We ran r2SCAN+rVV10 on a neutral Ga vacancy in MnGaSi [I4/mmm, No. 139] (30-atom cell) and found that its average DOS within approximately ±0.4 eV of the Fermi level is 0.566 states/eV per atom.